formula & space group & functional & remark & result \\
\hline
monoclinic Sc$_2$Pt$_2$Ga$_3$Sn & Cm & r2SCAN meta-GGA & - & V$_{zz}$(Sn) 4.77 ×10²¹ V/m²; asymmetry parameter η of the Sn EFG tensor 0.44 \\
MnIn2GeO6 & R3 & r2SCAN+U shifted to the HSE06 gap & - & refractive index extrapolated to infinite wavelength 1.99; electronic dielectric constant 3.98; refractive index n (λ = 589 nm) 2.05; long-wavelength refractive-index anisotropy 0.047; Δn(589 nm) 0.058; direct absorption onset at α = 1 μm⁻¹ 3.23 eV \\
monoclinic Ag$_8$ZnGa$_2$ & C2/m & r2SCAN meta-GGA & - & C$_{44}$ 45.8 GPa; C$_{55}$ 14.6 GPa; C$_{66}$ 42.5 GPa; C$_{15}$ -11.5 GPa; C$_{25}$ -1.5 GPa; C$_{35}$ 10.2 GPa \\
orthorhombic Ba$_4$Au$_3$In & Pmm2 & r2SCAN meta-GGA & - & Fermi-level density of states g(E$_F$) in the presence of SOC 0.64 per eV per atom \\
orthorhombic Ni$_2$Cu$_3$Ga$_8$ & Cmmm & r2SCAN meta-GGA & - & width of the hyperbolic region 0.00 eV; mean imaginary part of the interband dielectric function from 800 to 2500 nm 24 \\
orthorhombic WNiB & Pnma & r2SCAN meta-GGA & - & unscreened free-electron (Drude) plasma energy 3.23 eV; lowest of the three principal unscreened plasma energies 3.15 eV; α$_s$ (opaque sample) 44 %; luminous transmittance of a 10 nm thick film 17 %; width of the hyperbolic region 0.00 eV; mean imaginary part of the interband dielectric function from 800 to 2500 nm 31 \\
tetragonal Ca$_2$Mg$_2$In$_2$N & I4$_1$/amd & r2SCAN meta-GGA & metallic, and in good metals electrons carry most of the heat & B/G ratio 1.35; speed of longitudinal sound waves 5.20 km s⁻¹; shear-wave speed c$_s$ 3.17 km s⁻¹; mean acoustic wave velocity 3.50 km s⁻¹; Debye temperature (Θ$_D$) 375 K; amorphous limit of the lattice thermal conductivity 0.83 W/(m K) \\
monoclinic Tl$_2$Sn$_2$Se$_3$ & C2/m & HSE06 hybrid DFT & - & calculated minimum vertical gap between the valence and conduction bands 0.62 eV; calculated band gap including spin-orbit coupling 0.08 eV; calculated SOC-corrected minimum direct gap 0.51 eV \\
triclinic CaIrBO$_5$ & P$\bar{1}$ & r2SCAN meta-GGA & - & Ca 3d PDOS at E$_F$ (states/eV/Ca atom) 0.013; Ir 5d PDOS at E$_F$ (states/eV/Ir atom) 0.77; B 2p PDOS at E$_F$ (states/eV/B atom) 0.008; O 2p PDOS at E$_F$ (states/eV/O atom) 0.13 \\
monoclinic Ca$_8$PdGa$_2$ & C2/m & r2SCAN meta-GGA & - & real part of the dielectric constant at a wavelength of 633 nm -5.3; optical dielectric constant (imaginary part, 633 nm) 12 \\
monoclinic BaAg$_2$Bi$_2$ & P2$_1$/m & r2SCAN+rVV10 & - & Fermi-level density of states g(E$_F$) in the presence of SOC 0.34 per eV per atom \\
monoclinic BaMn$_2$(PO$_4$)$_2$ & C2 & r2SCAN+U & - & effective valence band density of states (300 K) 2.3e+20 cm^-3; E(VB) − E(VB−1) in the spin channel of the valence-band maximum 0.02 eV; E$_{VBM}$ − E$_{VBM}$(opposite spin) 0.12 eV \\
Nb2Co7 & Fmmm & r2SCAN meta-GGA & - & net magnetic moment μ 1.09 μB per atom \\
tetragonal HfPdPtCu & I$\bar{4}$m2 & r2SCAN meta-GGA & - & Hf 5d PDOS at E$_F$ (states/eV/Hf atom) 0.67; Pd 4d PDOS at E$_F$ (states/eV/Pd atom) 0.093; Pt 5d PDOS at E$_F$ (states/eV/Pt atom) 0.11; Cu 3d PDOS at E$_F$ (states/eV/Cu atom) 0.095 \\
tetragonal K$_2$MnCl$_2$F$_2$ & I4/mmm & r2SCAN+U & - & K$_0$ 33 GPa \\
Er5Au2Sb & I4/mcm & r2SCAN meta-GGA & - & ε$_2$ at 3 eV excluding the intraband (Drude) term 7.5; ε$_2$ at 5 eV excluding the intraband (Drude) term 7.5 \\
monoclinic Sm$_3$OSF$_5$ & Pm & r2SCAN meta-GGA & - & occupation n_5d per Sm atom 1.2; samarium 5d band centre (filled states only, valence band top at zero) -3.70 eV; occupation n_2p per O atom 4.9; oxygen 2p band centre (filled states only, valence band top at zero) -1.50 eV; occupation n_3p per S atom 4.8; sulfur 3p band centre (filled states only, valence band top at zero) -0.81 eV \\
tetragonal TiTaAl$_6$ & P4/mmm & r2SCAN meta-GGA & metallic, and in good metals electrons carry most of the heat & electronic contribution to the thermal conductivity at 300 K (Wiedemann–Franz law) 46 W/(m K); B/G ratio 1.18; speed of longitudinal sound waves 7.26 km s⁻¹; shear-wave speed c$_s$ 4.58 km s⁻¹; mean acoustic wave velocity 5.04 km s⁻¹; Debye temperature (Θ$_D$) 599 K; amorphous limit of the lattice thermal conductivity 1.5 W/(m K) \\
monoclinic Zr$_2$RhIr & Pm & r2SCAN meta-GGA & metallic, and in good metals electrons carry most of the heat & B/G ratio 4.68; speed of longitudinal sound waves 4.51 km s⁻¹; shear-wave speed c$_s$ 1.84 km s⁻¹; mean acoustic wave velocity 2.08 km s⁻¹; Debye temperature (Θ$_D$) 236 K; amorphous limit of the lattice thermal conductivity 0.66 W/(m K) \\
SrAgSnTe3 & P21/m & r2SCAN+rVV10 & - & Ag 4d PDOS at E$_F$ (states/eV/Ag atom) 0.11; Sr 4d PDOS at E$_F$ (states/eV/Sr atom) 0.20; Sn 5s PDOS at E$_F$ (states/eV/Sn atom) 0.52; Sn 5p PDOS at E$_F$ (states/eV/Sn atom) 0.045; Te 5s PDOS at E$_F$ (states/eV/Te atom) 0.009; Te 5p PDOS at E$_F$ (states/eV/Te atom) 0.64 \\
orthorhombic MgZrNi & Cmcm & r2SCAN meta-GGA & - & shear modulus of elasticity 40.9 GPa; Young's modulus of elasticity 104 GPa; Poisson's ratio σ 0.27; ρ 5.21 g/cm^3; modulus of hydrostatic compression 75.1 GPa; universal anisotropy index (5G_V/G$_R$ + K$_V$/K$_R$ − 6) 1.9 \\
rhombohedral Mg$_5$Nb$_3$N$_8$ & R$\bar{3}$m & r2SCAN meta-GGA & - & density of states at the Fermi energy 0.18 per eV per atom \\
orthorhombic ErNiGe & Pnma & r2SCAN meta-GGA & - & Er 5d PDOS at E$_F$ (states/eV/Er atom) 0.46; Ni 3d PDOS at E$_F$ (states/eV/Ni atom) 0.58; Ge 4s PDOS at E$_F$ (states/eV/Ge atom) 0.019; Ge 4p PDOS at E$_F$ (states/eV/Ge atom) 0.39 \\
monoclinic Cs$_2$RbLaBr$_6$ & P2$_1$/c & r2SCAN+rVV10 & - & mean Bader charge on cesium atoms 0.86 e; mean Bader charge on rubidium atoms 0.84 e; mean Bader charge on lanthanum atoms 2.02 e; mean Bader charge on bromine atoms -0.76 e \\